the study of doping limits (r2SCAN, against HSE06's band edges) gives Ba3PtO4 in Cmm2 a p-type doping limit relative to the valence band maximum of -0.65 eV and an E_CBM − E_pin for n-type doping of 0.71 eV. r2SCAN+rVV10 gives OsIn2Ga in P42/mnm a calculated bandgap energy of 0.63 eV. r2SCAN gives TlBaPtTaO6 in F-43m an E_f of -2.03 eV/atom. r2SCAN predicts that Bi13O20 in P23 has a crystallographic density Dx of 9.17 g/cm^3, an E_hull (compound itself excluded from the hull) of 24 meV atom⁻¹ and an energy of cohesion of 3.87 eV/atom.